DFT-HSE06 run on HfGe4SiN8 in R3m, neutral N vacancy (next to 4 Ge), 28-atom cell, from the pure elements (remark: doubtful: it includes the strain energy of another functional's geometry) finished: formation energy = 3.0 eV
HSEsol run on TaSi2 in P3112, Ga substituting for Ta, 1 in 9 (remark: doubtful: the average over energy may be far from the value at the Fermi level itself, and can even change the other way) finished: density of states within about 0.4 eV of the Fermi level = 0.237 states/eV per atom
DFT-r2SCAN run on La2Cu2P3 in P-1, neutral La vacancy (10-fold site), 28-atom cell, from the pure elements finished: formation energy = 5.3 eV
M08-HX run on In3Al2N3P2 in Cm, neutral In vacancy (site 3 of 3), 30-atom cell finished: calculated widest gap near the Fermi level = 2.590 eV, calculated gap between filled and empty levels = 2.590 eV, net spin moment of the cell = 1 μB, largest spin moment on one atom = 0.464 μB
PET-OMat-S (machine-learned potential) run on LaPtAs in No. 194, substitutional lead on the arsenic site, sublattice concentration 1/12 finished: substitution energy = 2.0 eV
vdW-DF-cx run on TaMo2S6 in No. 8, two-dimensional structure, 2-layer slab finished: density of states within about 0.2 eV of the Fermi level = 0.315 states/eV per atom
r2SCAN+SOC run on Sc2In2GaN5 in No. 71, neutral nitrogen vacancy (next to 4 In and 2 Sc), 30-atom simulation cell, with respect to the elemental phases (remark: doubtful: it includes the strain energy of another functional's geometry) finished: formation energy = 2.6 eV
DFT-r2SCAN run on ZrCo2Zn in No. 225, substitutional aluminum on the cobalt site, sublattice concentration 1/16 finished: lattice constant a = 6.013 Å, mean distance from the doped site to its 8 nearest neighbours = 2.661 Å, change in volume per atom = 1.522 %
rev-vdW-DF2 run on Ti3Fe5RuSi3 in No. 44 (remark: doubtful: the gap is so narrow that the bands may be inverted) finished: hole mass (harmonic mean over directions) = 0.338 m_e
PBEsol+DMFT run on Mn2Cr3WB8 in No. 5 finished: largest lasting moment of a d shell in the paramagnet = 1.188 μB, largest instantaneous moment of a d shell = 2.203 μB, mass enhancement of the quasiparticles = 2.326
DFT-r2SCAN run on Co2Cu5 in No. 71, (100) surface, film thickness 4.9 Å finished: largest spin moment on one atom = 2.022 μB
rev-vdW-DF2 run on HfSnS2Te2 in No. 10, two-dimensional structure, 1 monolayer (remark: doubtful) finished: work function = 5.6 eV